amorphous SiO2 with 4.1 OH/nm², reaction [C2H3O2]* + Ru(EtCp)2 → EtCp* + [C2H3O2]Ru(EtCp) (Ru(EtCp)2 = bis(ethylcyclopentadienyl)ruthenium) at a full inhibitor layer of acetic acid (bound by AcOH + OH* → C2H3O2* + H2O; 3.4 per nm²), 1.45 nm² cell; r2SCAN+rVV10 (remark: not checked against measurements; one patch of a glass that a learned potential made; the slab has a lower form); ΔEr for forming the adsorbed products from the non-interacting reactants 1.90 eV; overall reaction energy, separated reactants to separated products 3.01 eV
bare Co(0001), ordered monolayer of the sulfonic acid C4H10O3S (R-SO3H → RSO3* + ½ H2, R = butyl), 3.17 molecules per nm², 1 per cell; optB88-vdW on rev-vdW-DF2 geometries (remark: this kind of calculation missed its lab check; such changes were mostly too negative; noisy by about 0.05 eV); work function difference (coated minus uncoated) -2.06 eV
P in place of one Cu atom in the top plane of the Cu(110) surface; rev-vdW-DF2; z(P) − z(top atoms of clean surface) -0.05 Å; off-site displacement of P 0.05 Å; P–Cu nearest-neighbour distance 2.42 Å; net charge on phosphorus (Bader partitioning) -0.43 e; maximum relaxation distance of any host atom 0.06 Å
gaseous V(NH2)2⁺, cation of: diamidovanadium; ωB97M-V//ωB97X-D3(BJ); ground-state multiplicity 3
wurtzite GaN (P63mc), interstitial Co; r2SCAN; Q_Bader(Co), q = +2 0.95 e; Q_Bader(Co), q = +1 0.56 e; Q_Bader(Co), q = 0 0.16 e
the gas-phase reaction InH2(NiPr2) → InH3 + iPrN=CMe2; transition-state theory on ωB97M-V//PBE0-D3(BJ) (remark: not checked against measurements); base-10 logarithm of the high-pressure limiting rate constant (in s⁻¹) at 200 °C -0.5; base-10 logarithm of the high-pressure limiting rate constant (in s⁻¹) at 300 °C 1.9; base-10 logarithm of the high-pressure limiting rate constant (in s⁻¹) at 400 °C 3.6
one W atom on free-standing pristine monolayer 1H-TaS2; r2SCAN+rVV10 on rev-vdW-DF2 geometries (remark: not checked against measurements; noisy, as this method makes the sheet falsely magnetic); activation energy for penetration of the sheet from the site where it lands 2.09 eV; cross-layer diffusion barrier from the global-minimum site 2.66 eV
HCN on Ru(10-15); detailed balance with unit sticking on rev-vdW-DF2 (remark: this method missed its lab check on binding energies); log10(k_des/s⁻¹) at 200 °C -11.1; log10(k_des/s⁻¹) at 300 °C -6.2; log10(k_des/s⁻¹) at 400 °C -2.7